DFT results

gas-phase dissociative ionization e⁻ + Pt(OH)(Me-amd) → Pt(Me-amd) + OH⁺ + 2 e⁻, Me-amd: N,N'-dimethylacetamidinato by B2GP-PLYP-D3(BJ)//ωB97X-D3(BJ) (remark: not checked against measurements) -> thermochemical onset at 0 K 17.20 eV